formula  system  method  remark  result
an isolated pair of neutral Cl and Pd atoms  lowest electronic state found, the interaction energy over the bare nuclei's repulsion  scalar-relativistic r2SCAN  not checked against measurements  screening function at an interatomic distance of 2 Å -0.000493
an isolated pair of neutral Ne and Cs atoms  lowest electronic state found, the interaction energy over the bare nuclei's repulsion  scalar-relativistic r2SCAN  not checked against measurements  screening function at an interatomic distance of 0.6 Å 0.0471; screening function at an interatomic distance of 0.7 Å 0.0343; screening function at an interatomic distance of 0.8 Å 0.0244; screening function at an interatomic distance of 0.9 Å 0.0170; screening function at an interatomic distance of 1 Å 0.0120; screening function at an interatomic distance of 1.1 Å 0.00865
an isolated pair of neutral Zn and Ag atoms  lowest electronic state found, the interaction energy over the bare nuclei's repulsion  scalar-relativistic r2SCAN  not checked against measurements  screening function at an interatomic distance of 1.3 Å 0.00254; screening function at an interatomic distance of 1.4 Å 0.00172; screening function at an interatomic distance of 1.5 Å 0.00114; screening function at an interatomic distance of 1.6 Å 0.000745; screening function at an interatomic distance of 1.8 Å 0.000278; screening function at an interatomic distance of 2 Å 5.82e-05
single gas-phase pair of neutral Kr and Sr atoms  lowest-lying state found, rV(r)/(Z_1Z_2) in atomic units  scalar-relativistic r2SCAN  not checked against measurements  screening function at an interatomic distance of 3.5 Å 2.44e-05; screening function at an interatomic distance of 3.75 Å 1.66e-05; screening function at an interatomic distance of 4 Å 1.08e-05
single gas-phase pair of neutral C and Ne atoms  lowest-lying state found, rV(r)/(Z_1Z_2) in atomic units  scalar-relativistic r2SCAN  not checked against measurements  screening function at an interatomic distance of 0.07 Å 0.641; screening function at an interatomic distance of 0.1 Å 0.548; screening function at an interatomic distance of 0.125 Å 0.482; screening function at an interatomic distance of 0.15 Å 0.424; screening function at an interatomic distance of 0.2 Å 0.336; screening function at an interatomic distance of 0.25 Å 0.276
single gas-phase pair of neutral Be and Cs atoms  lowest-lying state found, rV(r)/(Z_1Z_2) in atomic units  scalar-relativistic r2SCAN  not checked against measurements  screening function at an interatomic distance of 0.9 Å 0.0246; screening function at an interatomic distance of 1 Å 0.0191; screening function at an interatomic distance of 1.1 Å 0.0148; screening function at an interatomic distance of 1.2 Å 0.0114; screening function at an interatomic distance of 1.3 Å 0.00861; screening function at an interatomic distance of 1.4 Å 0.00650
single gas-phase pair of neutral S and Cl atoms  lowest-lying state found, rV(r)/(Z_1Z_2) in atomic units  scalar-relativistic r2SCAN  not checked against measurements  screening function at an interatomic distance of 0.15 Å 0.373; screening function at an interatomic distance of 0.2 Å 0.286; screening function at an interatomic distance of 0.25 Å 0.226; screening function at an interatomic distance of 0.3 Å 0.185; screening function at an interatomic distance of 0.35 Å 0.156; screening function at an interatomic distance of 0.4 Å 0.127
single gas-phase pair of neutral Mg and Hf atoms  lowest-lying state found, rV(r)/(Z_1Z_2) in atomic units  scalar-relativistic r2SCAN  not checked against measurements; lacks spin-orbit coupling, which matters here  screening function at an interatomic distance of 0.9 Å 0.0115; screening function at an interatomic distance of 1 Å 0.00852; screening function at an interatomic distance of 1.1 Å 0.00625; screening function at an interatomic distance of 1.2 Å 0.00457; screening function at an interatomic distance of 1.3 Å 0.00337; screening function at an interatomic distance of 1.4 Å 0.00252
an isolated pair of neutral Be and Sn atoms  lowest electronic state found, the interaction energy over the bare nuclei's repulsion  scalar-relativistic r2SCAN  not checked against measurements  screening function at an interatomic distance of 0.9 Å 0.0202; screening function at an interatomic distance of 1 Å 0.0148; screening function at an interatomic distance of 1.1 Å 0.0110; screening function at an interatomic distance of 1.2 Å 0.00821; screening function at an interatomic distance of 1.3 Å 0.00611; screening function at an interatomic distance of 1.4 Å 0.00448
an isolated pair of neutral Ar and Kr atoms  lowest electronic state found, the interaction energy over the bare nuclei's repulsion  scalar-relativistic r2SCAN  this method missed its lab check on noble gases' repulsion below 80 eV  screening function at an interatomic distance of 1.8 Å 0.00220; screening function at an interatomic distance of 2 Å 0.00133; screening function at an interatomic distance of 2.2 Å 0.000775; screening function at an interatomic distance of 2.4 Å 0.000436; screening function at an interatomic distance of 2.6 Å 0.000236; screening function at an interatomic distance of 2.8 Å 0.000122
single gas-phase pair of neutral Lu and Ir atoms  lowest-lying state found, rV(r)/(Z_1Z_2) in atomic units  scalar-relativistic r2SCAN  not checked against measurements  screening function at an interatomic distance of 1 Å 0.00337
single gas-phase pair of neutral Tc and Cs atoms  lowest-lying state found, rV(r)/(Z_1Z_2) in atomic units  scalar-relativistic r2SCAN  not checked against measurements  screening function at an interatomic distance of 0.35 Å 0.0911; screening function at an interatomic distance of 0.4 Å 0.0718; screening function at an interatomic distance of 0.45 Å 0.0583; screening function at an interatomic distance of 0.5 Å 0.0482; screening function at an interatomic distance of 0.6 Å 0.0330; screening function at an interatomic distance of 0.7 Å 0.0223